Simulation summary

NaVCl3 in P63/mmc was studied in r²SCAN (remark: not the ground state), where its volume equals 24.4 Å³/atom.